Computed values

CdMgSTe(11-20) [R3m], 6.5 Å thick film by SevenNet-0 (machine-learned potential) => surface energy γ 0.3 J/m2
GaNi2Sb(100) [Pmn2_1], 3.6 Å thick film by DFT (PBEsol) => surface energy γ 1.2 J/m2